With PBEsol, we obtain for a (100) thin film of Bi₃Pd₂Sr₂ (about 11 Å thick, orientation given in the ordered crystal's axes, with antimony in place of the outermost bismuth) a work function of 3.2 eV. Calculations on aluminum incorporated on the silicon sublattice in a sheet of SiTe₂ (on 1 of 8 sublattice sites) with TM yield a work function of 5.2 eV. Calculations on the (0001) face of AlCu₂Ni₃ (#164) (12.3-Å-thick slab) with PBEsol yield a work function of 5.0 eV. With r²SCAN, we obtain for the (100) face of RhY₂Si₂ (#127) (6.5-Å-thick slab) a work function of 3.5 eV.